CdPb₄Se₅ [I4/mmm, no. 139], ε_biax = +2% in the (110) plane
functional: DD-PBE0
computed minimum direct band gap: 0.961 eV

chalcopyrite AgAlS₂, (100) biaxial strain, ε∥ = +2%, ε⊥ = 0
functional: B1WC
computed minimum direct band gap: 2.916 eV
observed: unstrained AgAlS2 (chalcopyrite, I-42d): band gap = 3.13 eV

Hg₃Ga₂O₆ [R3̄c, no. 167], in the unit cell of Sr₃Ga₂O₆
functional: DFT (r2SCAN)
computed minimum direct band gap: 1.520 eV

Bi₂Ge₂S₇ [C2/m, no. 12]
functional: hybrid DFT (HSE06)
computed minimum direct band gap: 1.397 eV
median optical transition energy: 4.266 eV

GaSiTe3 [C2/m]
functional: GW (G₀W₀@r²SCAN)
computed minimum direct band gap: 0.887 eV

TaVO₅ [Pmc2₁, no. 26], (001) biaxial strain, ε∥ = +4.5%, ε⊥ = 0
functional: DFT (LDA)
computed minimum direct band gap: 1.581 eV

IrTeBr [P3m1, no. 156]
functional: hybrid DFT (HSE06)
computed minimum direct band gap: 2.272 eV

C31H27NO [P1], -1.2% biaxial strain in the (100) plane
functional: DD-RSH-CAM
computed minimum direct band gap: 4.335 eV

Cu3PSSe3 [Cm]
functional: TASK
computed minimum direct band gap: 0.789 eV

Ga4Al2AsSb5 [C2]
functional: hybrid DFT (HSE06)
computed minimum direct band gap: 1.138 eV
orientationally averaged effective hole mass (harmonic average): 0.133 m_0

C₈H₂₄In₂N₂ [P2₁/c, no. 14]
functional: DD-RSH-CAM
computed minimum direct band gap: 7.793 eV

AgZnSeH [R3̄m, no. 166], in the unit cell of NaZnSeH
functional: M06
computed minimum direct band gap: 2.924 eV